Computed values

Compound  System  Functional  Remark  Shortest bond from adsorbate C to surface Co [Å]
Hf(MeCp)2Me(OMe) adsorbed on bare Co(0001)  molecularly adsorbed at 0.68 per nm²  rev-vdW-DF2  at best metastable, as a reacted form is lower in r2SCAN+rVV10  2.21